Simulation summary

When Zr2PdH2 (I4/mmm, no. 139) (cell and coordinates from the r²SCAN meta-GGA) is calculated with HSE06 + Boltzmann transport with a constant relaxation time (remark: the same calculation in r2SCAN missed its lab check on Hall coefficients for a constant mean free path), the ordinary Hall coefficient R_0 at 295 K in a weak field parallel to a (negative for electron-like carriers) is -0.808 ×10⁻¹⁰ m³/C, the low-field ordinary R_H (295 K, H ∥ c) is 0.556 ×10⁻¹⁰ m³/C and the direction-averaged ordinary low-field Hall coefficient R_H at 295 K (negative for electrons) is -0.353 ×10⁻¹⁰ m³/C. When Y3Ni6Al2 (Im-3m) (r2SCAN structure) is calculated with HSE06 + Boltzmann transport with a constant relaxation time (remark: the same calculation in r2SCAN missed its lab check on Hall coefficients for a constant mean free path; the mean Hall coefficient's sign depends on the scattering that is assumed), the low-field Hall coefficient R_0 at T = 295 K is -2.65 ×10⁻¹⁰ m³/C. We ran PBEsol + Boltzmann transport with a constant mean free path on Ba2Mg17 (R-3m, no. 166) (cell and coordinates from the r²SCAN meta-GGA) (remark: the same calculation in r2SCAN missed its lab check) and found that its ordinary Hall coefficient R_0 at 295 K in a weak field parallel to a (negative for electron-like carriers) is 3.84 ×10⁻¹⁰ m³/C, its low-field ordinary R_H (295 K, H ∥ c) is 5.45 ×10⁻¹⁰ m³/C and its direction-averaged ordinary low-field Hall coefficient R_H at 295 K (negative for electrons) is 4.38 ×10⁻¹⁰ m³/C. When Cu3Au-type Pt3Sn (cell and coordinates from the r²SCAN meta-GGA) is calculated with HSE06 + Boltzmann transport with a constant relaxation time (remark: the same calculation in r2SCAN missed its lab check on Hall coefficients for a constant mean free path; the lattice has imaginary phonons at 295 K in one or more functionals; the mean Hall coefficient's sign depends on the scattering that is assumed), the low-field Hall coefficient R_0 at T = 295 K is -9.18 ×10⁻¹⁰ m³/C. When RbGa7 (R-3m, no. 166) (cell and coordinates from the r²SCAN meta-GGA) is calculated with LAK + Boltzmann transport with a constant relaxation time (remark: the same calculation in r2SCAN missed its lab check on Hall coefficients for a constant mean free path; a component's sign depends on the scattering that is assumed; so anisotropic that a polycrystal's value can lie far from the mean), the ordinary Hall coefficient R_0 at 295 K in a weak field parallel to a (negative for electron-like carriers) is -37.3 ×10⁻¹⁰ m³/C, the low-field ordinary R_H (295 K, H ∥ c) is 33.6 ×10⁻¹⁰ m³/C and the direction-averaged ordinary low-field Hall coefficient R_H at 295 K (negative for electrons) is -13.7 ×10⁻¹⁰ m³/C. When La2NiGa10 (I4/mmm, no. 139) (cell and coordinates from the r²SCAN meta-GGA) is calculated with PBEsol + Boltzmann transport with a constant mean free path (remark: the same calculation in r2SCAN missed its lab check; a component's sign depends on the scattering that is assumed; so anisotropic that a polycrystal's value can lie far from the mean), the ordinary Hall coefficient R_0 at 295 K in a weak field parallel to a (negative for electron-like carriers) is 9.99 ×10⁻¹⁰ m³/C, the low-field ordinary R_H (295 K, H ∥ c) is -0.348 ×10⁻¹⁰ m³/C and the direction-averaged ordinary low-field Hall coefficient R_H at 295 K (negative for electrons) is 6.54 ×10⁻¹⁰ m³/C. When Ni5Ge3 (C2/c, no. 15) (r²SCAN geometry, cell setting with c < b < a) is calculated with HSE06 + Boltzmann transport with a constant relaxation time (remark: the same calculation in r2SCAN missed its lab check on Hall coefficients for a constant mean free path), the direction-averaged ordinary low-field Hall coefficient R_H at 295 K (negative for electrons) is 0.799 ×10⁻¹⁰ m³/C. When fcc Cs (cell and coordinates from the r²SCAN meta-GGA) is calculated with r²SCAN + Boltzmann transport with a constant mean free path (remark: this method missed its lab check), the low-field Hall coefficient R_0 at T = 295 K is -7.61 ×10⁻¹⁰ m³/C. When Y2Ni2In (Cmmm, no. 65) (r2SCAN cell and atomic positions, with b > a > c) is calculated with LAK + Boltzmann transport with a constant relaxation time (remark: the same calculation in r2SCAN missed its lab check on Hall coefficients for a constant mean free path; a component's sign depends on the scattering that is assumed; so anisotropic that a polycrystal's value can lie far from the mean), the ordinary Hall coefficient R_0 at 295 K in a weak field parallel to a (negative for electron-like carriers) is -2.67 ×10⁻¹⁰ m³/C, the low-field ordinary Hall constant at 295 K for a field applied along the b direction (positive if hole-like) is -0.127 ×10⁻¹⁰ m³/C, the low-field ordinary R_H (295 K, H ∥ c) is -0.887 ×10⁻¹⁰ m³/C and the direction-averaged ordinary low-field Hall coefficient R_H at 295 K (negative for electrons) is -1.23 ×10⁻¹⁰ m³/C. We ran HSE06 + Boltzmann transport with a constant relaxation time on Hf3Cu4Ge2 (P-62m, no. 189) (cell and coordinates from the r²SCAN meta-GGA) (remark: the same calculation in r2SCAN missed its lab check on Hall coefficients for a constant mean free path) and found that its ordinary Hall coefficient R_0 at 295 K in a weak field parallel to a (negative for electron-like carriers) is -2.24 ×10⁻¹⁰ m³/C, its low-field ordinary R_H (295 K, H ∥ c) is 2.07 ×10⁻¹⁰ m³/C and its direction-averaged ordinary low-field Hall coefficient R_H at 295 K (negative for electrons) is -0.806 ×10⁻¹⁰ m³/C. When Pt8In2As (P4/mmm, no. 123) (cell and coordinates from the r²SCAN meta-GGA) is calculated with r²SCAN with spin–orbit coupling + Boltzmann transport with a constant mean free path (remark: the same calculation in r2SCAN missed its lab check), the ordinary Hall coefficient R_0 at 295 K in a weak field parallel to a (negative for electron-like carriers) is 10.1 ×10⁻¹⁰ m³/C, the low-field ordinary R_H (295 K, H ∥ c) is 10.4 ×10⁻¹⁰ m³/C and the direction-averaged ordinary low-field Hall coefficient R_H at 295 K (negative for electrons) is 10.2 ×10⁻¹⁰ m³/C. When antiperovskite Sc3TlC (cell and coordinates from the r²SCAN meta-GGA) is calculated with LAK + Boltzmann transport with a constant mean free path (remark: the same calculation in r2SCAN missed its lab check; its Fermi surface is small, so slight doping could change this greatly), the low-field Hall coefficient R_0 at T = 295 K is -185 ×10⁻¹⁰ m³/C. When Zr5CuBi3 (P63/mcm, no. 193) (cell and coordinates from the r²SCAN meta-GGA) is calculated with LAK + Boltzmann transport with a constant relaxation time (remark: the same calculation in r2SCAN missed its lab check on Hall coefficients for a constant mean free path; so anisotropic that a polycrystal's value can lie far from the mean), the ordinary Hall coefficient R_0 at 295 K in a weak field parallel to a (negative for electron-like carriers) is 3.87 ×10⁻¹⁰ m³/C, the low-field ordinary R_H (295 K, H ∥ c) is -9.56 ×10⁻¹⁰ m³/C and the direction-averaged ordinary low-field Hall coefficient R_H at 295 K (negative for electrons) is -0.608 ×10⁻¹⁰ m³/C. We ran r²SCAN + Boltzmann transport with a constant relaxation time on orthorhombic TiNiSi (r2SCAN-optimized geometry with lattice parameters b < a < c) (remark: this method missed its lab check on Hall coefficients for a constant mean free path) and found that its ordinary Hall coefficient R_0 at 295 K in a weak field parallel to a (negative for electron-like carriers) is -153 ×10⁻¹⁰ m³/C, its low-field ordinary Hall constant at 295 K for a field applied along the b direction (positive if hole-like) is 41.7 ×10⁻¹⁰ m³/C, its low-field ordinary R_H (295 K, H ∥ c) is 0.542 ×10⁻¹⁰ m³/C and its direction-averaged ordinary low-field Hall coefficient R_H at 295 K (negative for electrons) is -36.9 ×10⁻¹⁰ m³/C. When LuOs3B2 (P6/mmm, no. 191) (cell and coordinates from the r²SCAN meta-GGA) is calculated with r²SCAN + Boltzmann transport with a constant mean free path (remark: this method missed its lab check; the mean Hall coefficient's sign depends on the scattering that is assumed; the bands' parts of the mean Hall coefficient nearly cancel, so unequal scattering could change even its sign), the ordinary Hall coefficient R_0 at 295 K in a weak field parallel to a (negative for electron-like carriers) is -0.113 ×10⁻¹⁰ m³/C, the low-field ordinary R_H (295 K, H ∥ c) is 0.132 ×10⁻¹⁰ m³/C and the direction-averaged ordinary low-field Hall coefficient R_H at 295 K (negative for electrons) is -0.031 ×10⁻¹⁰ m³/C. We ran LAK + Boltzmann transport with a constant relaxation time on W2CoB2 (Immm, no. 71) (crystal structure from r²SCAN, cell edges a, b, c in order of increasing length) (remark: the same calculation in r2SCAN missed its lab check on Hall coefficients for a constant mean free path; the mean Hall coefficient's sign depends on the scattering that is assumed) and found that its ordinary Hall coefficient R_0 at 295 K in a weak field parallel to a (negative for electron-like carriers) is 0.077 ×10⁻¹⁰ m³/C, its low-field ordinary Hall constant at 295 K for a field applied along the b direction (positive if hole-like) is -1.39 ×10⁻¹⁰ m³/C, its low-field ordinary R_H (295 K, H ∥ c) is 0.891 ×10⁻¹⁰ m³/C and its direction-averaged ordinary low-field Hall coefficient R_H at 295 K (negative for electrons) is -0.142 ×10⁻¹⁰ m³/C. We ran HSE06 + Boltzmann transport with a constant mean free path on Y3GaC (Pm-3m, no. 221) (cell and coordinates from the r²SCAN meta-GGA) (remark: the same calculation in r2SCAN missed its lab check; its Fermi surface is small, so slight doping could change this greatly) and found that its low-field Hall coefficient R_0 at T = 295 K is -213 ×10⁻¹⁰ m³/C. We ran r²SCAN with spin–orbit coupling + Boltzmann transport with a constant mean free path on RhP3 (Im-3) (r2SCAN structure) (remark: the same calculation in r2SCAN missed its lab check; its Fermi surface is small, so slight doping could change this greatly; the mean Hall coefficient's sign depends on the scattering that is assumed) and found that its low-field Hall coefficient R_0 at T = 295 K is -72.3 ×10⁻¹⁰ m³/C. When Li2La2Ge3 (Cmcm, no. 63) (geometry optimized at the r²SCAN level, axis convention a < c < b) is calculated with LAK + Boltzmann transport with a constant mean free path (remark: the same calculation in r2SCAN missed its lab check; a component's sign depends on the scattering that is assumed; so anisotropic that a polycrystal's value can lie far from the mean), the ordinary Hall coefficient R_0 at 295 K in a weak field parallel to a (negative for electron-like carriers) is -20.6 ×10⁻¹⁰ m³/C, the low-field ordinary Hall constant at 295 K for a field applied along the b direction (positive if hole-like) is 7.57 ×10⁻¹⁰ m³/C, the low-field ordinary R_H (295 K, H ∥ c) is 28.6 ×10⁻¹⁰ m³/C and the direction-averaged ordinary low-field Hall coefficient R_H at 295 K (negative for electrons) is 5.22 ×10⁻¹⁰ m³/C. When Ba5Al5Pb (P-6m2, no. 187) (cell and coordinates from the r²SCAN meta-GGA) is calculated with HSE06 + Boltzmann transport with a constant relaxation time (remark: the same calculation in r2SCAN missed its lab check on Hall coefficients for a constant mean free path), the ordinary Hall coefficient R_0 at 295 K in a weak field parallel to a (negative for electron-like carriers) is 9.48 ×10⁻¹⁰ m³/C, the low-field ordinary R_H (295 K, H ∥ c) is -13.9 ×10⁻¹⁰ m³/C and the direction-averaged ordinary low-field Hall coefficient R_H at 295 K (negative for electrons) is 1.69 ×10⁻¹⁰ m³/C. When ZrPtGa (P-62c) (r2SCAN structure) is calculated with LAK + Boltzmann transport with a constant relaxation time (remark: the same calculation in r2SCAN missed its lab check on Hall coefficients for a constant mean free path; so anisotropic that a polycrystal's value can lie far from the mean), the ordinary Hall coefficient R_0 at 295 K in a weak field parallel to a (negative for electron-like carriers) is -7.02 ×10⁻¹⁰ m³/C, the low-field ordinary R_H (295 K, H ∥ c) is -4.00 ×10⁻¹⁰ m³/C and the direction-averaged ordinary low-field Hall coefficient R_H at 295 K (negative for electrons) is -6.01 ×10⁻¹⁰ m³/C. When β-MgPd3 is calculated with r²SCAN + Boltzmann transport with electron-phonon scattering (remark: this method missed its lab check on Hall coefficients for a constant mean free path), the low-field Hall coefficient R_0 at T = 295 K is -1.54 ×10⁻¹⁰ m³/C and the lattice-scattering-limited Hall mobility at 295 K is 19 cm²/Vs. We ran LAK + Boltzmann transport with a constant relaxation time on ScPt2In (Fm-3m, no. 225) (cell and coordinates from the r²SCAN meta-GGA) (remark: the same calculation in r2SCAN missed its lab check on Hall coefficients for a constant mean free path; the lattice has imaginary phonons at 295 K in one or more functionals) and found that its low-field Hall coefficient R_0 at T = 295 K is 0.322 ×10⁻¹⁰ m³/C. When InNbS2 (P-6m2, no. 187) is calculated with PBEsol + Boltzmann transport with electron-phonon scattering (remark: the same calculation in r2SCAN missed its lab check on Hall coefficients for a constant mean free path), the ordinary Hall coefficient R_0 at 295 K in a weak field parallel to a (negative for electron-like carriers) is 11.3 ×10⁻¹⁰ m³/C, the low-field ordinary R_H (295 K, H ∥ c) is 9.26 ×10⁻¹⁰ m³/C, the direction-averaged ordinary low-field Hall coefficient R_H at 295 K (negative for electrons) is 10.6 ×10⁻¹⁰ m³/C and the lattice-scattering-limited Hall mobility at 295 K based on averages over directions is 20 cm²/Vs.